ordered Sn₀.₇₅Ge₀.₂₅O₂ (C2/c) by r2SCAN => volume per atom 11.1 Å3/atom
Y4O4TeF2 (R-3m) by r2SCAN => ρ 5.61 g/cc, formation energy with respect to competing phases 45 meV/atom, cohesive energy 6.63 eV atom⁻¹
HfPdGe (F-43m), (100) surface by r2SCAN (remark: may be polar) => γ_surf 1.97 J m⁻²
(101̄0) Y₅Sn₃ surface (P6₃/mcm) by r2SCAN => r2SCAN molecular adsorption energy of CH₄ -0.23 eV